Calculated properties

a mean-field microkinetic model on optB88-vdW//rev-vdW-DF2 (worse than guessing on published processes) run on thermal ALD of Ru on Ru(0001) from Ru(cymene)(chd), then O2, then NH3, doses: 10 Pa for 2 s then 100 Pa for 10 s then 100 Pa for 10 s, with 5 s purges, chd: 1,3-cyclohexadiene, cymene: p-cymene (remark: this model missed its lab check; the model has no sink for the precursor's carbon, so any that stays limits growth) finished: low-temperature edge of the ALD window for temperatures scanned from 50 to 400 °C = 350 °C
a mean-field microkinetic model on rev-vdW-DF2 (worse than guessing on published processes) run on thermal ALD of Rh on Rh(111) from Rh(acac)(cod), then CH3CH2I, then H2, doses: 10 Pa for 2 s then 100 Pa for 10 s then 100 Pa for 10 s, with 5 s purges, acac: acetylacetonate, cod: 1,5-cyclooctadiene (remark: this model missed its lab check; the model has no sink for the precursor's carbon, so any that stays limits growth; the precursor may go on decomposing, so the real window may end far lower; the film may be impure; by-products leave only because the model's crowding weakens their binding) finished: low-temperature edge of the ALD window for temperatures scanned from 50 to 400 °C = 375 °C